| compound | case | functional | remark | vacuum-level shift upon adsorption (vs. the adsorbate-free surface) [eV] |
|---|---|---|---|---|
| hydroxylated α-Al2O3(0001) (15.3 bridging OH/nm²) | intact adsorbed RuCp2, coverage 0.73 × 10¹⁴ cm⁻² | r2SCAN on r2SCAN+rVV10 geometries | - | 0.06 |
| pristine monoclinic ZrO2(-111) | reacted SOCl2 (split into ClOS (on O and Zr) and Cl (on Zr)), coverage 0.75 × 10¹⁴ cm⁻² | r2SCAN on r2SCAN+rVV10 geometries | other products may be lower | 0.25 |
| amorphous HfO2 with 6.7 OH groups/nm² | adsorbed product of the step O-H* + Ta(NMe2)5 → O-Ta(NMe2)4* + HNMe2, coverage 0.84 × 10¹⁴ cm⁻² | r2SCAN on r2SCAN+rVV10 geometries | one small patch, and a learned potential made the glass; the product may have lower forms | -0.53 |
| Ge(100)-(2×1), with one OH and one H on each dimer, and every OH on the same side of the row | reacted HfCl4 (split into Cl3HHfO (with OH from the slab, on O) and Cl (on Ge)), coverage 0.78 per nm² | r2SCAN on r2SCAN+rVV10 geometries | other products may be lower | 0.97 |
| (2×1)-reconstructed Si(100) surface with one Si–OH and one Si–H per dimer, all Si–OH on the same side of the row | intact adsorbed Ti(OMe)4, coverage 0.85 × 10¹⁴ cm⁻² | r2SCAN on r2SCAN+rVV10 geometries | the surface is metastable, as it has a lower form; at best metastable, as a reacted form is lower | -0.28 |
| SiO2(101) (α-cristobalite, single SiOH: 4.9 nm⁻²) | adsorbed product of the step O-Hf(NEt2)3* + H2S → O-Hf(NEt2)2(SH)* + HNEt2 (earlier: Hf(NEt2)4 binds at O-H and loses NEt2 as HNEt2), coverage 0.61 × 10¹⁴ cm⁻² | r2SCAN on r2SCAN+rVV10 geometries | the product may have lower forms | -0.19 |
| bare rutile TiO2(110) | adsorbed product of the step H2 → H* + H* (H2 dissociates at a bond to H), coverage 0.87 per nm² | r2SCAN on r2SCAN+rVV10 geometries | the product may have lower forms | -0.15 |
| hydroxylated hexagonal La2O3(0001) (10.0 OH/nm²) | adsorbed product of the step O-H* + O-AlMe(OiPr)* → (O)2Al(OiPr)* + CH4 (earlier: AlMe2(OiPr) monomer binds at O-H and loses Me as CH4), coverage 0.83 × 10¹⁴ cm⁻² | r2SCAN on r2SCAN+rVV10 geometries | one of several forms of this termination; the surface is metastable, as it has a lower form; the product may have lower forms | 0.17 |
| AlN(0001) with 3/4 ML of F (1 ML = one per top-layer Al atom) | intact adsorbed HCl, coverage 1.00 × 10¹⁴ cm⁻² | r2SCAN on r2SCAN+rVV10 geometries | the slab has an unscreened polarization field; at best metastable, as a reacted form is lower; a bond of the surface opens | 0.09 |